{"compound": "hexagonal Mg2LaSmCu4", "space_group": "P-6m2", "system": "uniaxial strain ε = -0.5% along [0001]", "method": "DFT-PBEsol", "net magnetization [μB/atom]": 0.75}
{"compound": "D03 Fe3Al", "measured": "saturation moment per atom 1.3 μB", "method": "HSEsol", "net magnetization [μB/atom]": 2.03}
{"compound": "tetragonal Mg4VO5", "space_group": "I4/m", "system": "parallel spin configuration", "method": "DFT-PBEsol", "net magnetization [μB/atom]": 0.30}
{"compound": "monoclinic Pu", "space_group": "P21/m", "method": "PBEsol+SOC", "remark": "doubtful", "net magnetization [μB/atom]": 0.06}
{"compound": "tetragonal PbPr2Sc2O7", "space_group": "I4/mmm", "system": "P = 6 GPa", "method": "DFT-HSE06", "net magnetization [μB/atom]": 0.33}
{"compound": "NiZrGeAs", "space_group": "P4/nmm", "method": "DFT-r2SCAN", "net magnetization [μB/atom]": 0.09}
{"compound": "monoclinic CoGeO2", "space_group": "Cm", "system": "constrained to the MnGeO2 lattice", "method": "rev-vdW-DF2", "net magnetization [μB/atom]": 0.00}
{"compound": "tetragonal GdYIn2Al4", "space_group": "P4/mmm", "method": "DFT-r2SCAN", "net magnetization [μB/atom]": 0.89}
{"compound": "monoclinic C16H28CuN2O2", "space_group": "C2/c", "method": "HSE06+D3(BJ)", "net magnetization [μB/atom]": 0.02}
{"compound": "trigonal CeAg3As2", "space_group": "P-3m1", "system": "constrained to the CeAg3Sb2 lattice", "method": "DFT-r2SCAN", "net magnetization [μB/atom]": 0.16}
{"compound": "ZrNi7", "space_group": "P-6m2", "system": "on the lattice of NbNi7", "method": "DFT (LDA)", "net magnetization [μB/atom]": 0.12}
{"compound": "tetragonal MgMn2Al5", "space_group": "I4/mmm", "method": "DFT (LDA)", "net magnetization [μB/atom]": 0.00}
{"compound": "tetragonal CoNiAgAl3", "space_group": "P4mm", "method": "DFT-r2SCAN", "net magnetization [μB/atom]": 0.11}
{"compound": "tetragonal Ni2AuZn", "space_group": "P4/mmm", "system": "P = 5 GPa", "method": "MVS", "net magnetization [μB/atom]": 0.18}
{"compound": "cubic Ba2CoZnSe6", "space_group": "Fm-3m", "method": "BLYP", "net magnetization [μB/atom]": 0.15}
{"compound": "trigonal KLiMnCl6", "space_group": "P312", "method": "SCAN+rVV10", "net magnetization [μB/atom]": 0.33}
{"compound": "tetragonal MnFe2Pt", "space_group": "I-4m2", "system": "constrained to the MoFe2Pt lattice", "method": "DFT-HSE06", "net magnetization [μB/atom]": 2.66}
{"compound": "ZnGd3O", "space_group": "R-3m", "system": "on the lattice of MgGd3O", "method": "DFT-PBEsol", "net magnetization [μB/atom]": 0.00}
{"compound": "hexagonal TiMoS2Te2", "space_group": "P-6m2", "system": "+0.75% biaxial strain parallel to (0001)", "method": "DFT (LDA)", "remark": "doubtful: the smearing may have much effect on the result", "net magnetization [μB/atom]": 0.00}
{"compound": "hexagonal Hf4CrC2Te", "space_group": "P-6m2", "method": "DFT-r2SCAN", "net magnetization [μB/atom]": 0.38}
{"compound": "PuTl3", "space_group": "Pm-3m", "system": "+3% biaxial strain in the (111) plane", "method": "DFT-PBEsol", "net magnetization [μB/atom]": 0.00}
{"compound": "orthorhombic RuCo4Ir3", "space_group": "Pmmm", "method": "MS0", "net magnetization [μB/atom]": 0.56}
{"compound": "tetragonal BaVCoP2", "space_group": "I-4m2", "method": "DFT-r2SCAN", "net magnetization [μB/atom]": 0.45}
{"compound": "tetragonal V2Fe", "space_group": "I4/mmm", "method": "r2SCAN+SOC", "remark": "doubtful", "net magnetization [μB/atom]": 0.09}
{"compound": "tetragonal Nb2FeNi9", "space_group": "P4/mmm", "system": "constrained to the Zr2FeNi9 lattice", "method": "DFT-PBEsol", "net magnetization [μB/atom]": 0.35}
{"compound": "orthorhombic Ti3CrC4", "space_group": "Cmmm", "method": "DFT-PBEsol", "net magnetization [μB/atom]": 0.09}
{"compound": "trigonal Cd2NiO3", "space_group": "P-3m1", "system": "two-up, two-down spin sequence", "method": "DFT-HSE06", "net magnetization [μB/atom]": 0.00}
{"compound": "orthorhombic Fe3In2B2", "space_group": "Cmmm", "system": "ferromagnetic", "method": "TM", "net magnetization [μB/atom]": 0.65}
{"compound": "trigonal BaFePtO6", "space_group": "P-31c", "system": "constrained to the BaRuPtO6 lattice", "method": "DFT-r2SCAN", "net magnetization [μB/atom]": 0.22}
{"compound": "monoclinic SnMnO4", "space_group": "P21/c", "method": "DFT-HSE06", "net magnetization [μB/atom]": 0.00}
{"compound": "L21 NbCo2Al", "measured": "saturation moment per atom 0.338 μB (L2_1)", "method": "DFT-HSE06", "net magnetization [μB/atom]": 0.50}
{"compound": "tetragonal ScPtCo2", "space_group": "P4/mmm", "system": "two-up, two-down spin sequence", "method": "WC", "net magnetization [μB/atom]": 0.00}